Task: estimate the MACE-MPA-0 (machine-learned potential) result for orthorhombic HfZrN in Pmn21 (remark: without LO-TO splitting).
Answer: highest-frequency Γ mode without LO–TO splitting 464 cm-1

Q: What does DFT (r2SCAN) give for rhombohedral CdIn2SnO6 in R3 (-1.5% uniaxial strain along [1-100]) (remark: without LO-TO splitting)?
A: The highest-frequency Γ mode without LO–TO splitting is 627 cm-1.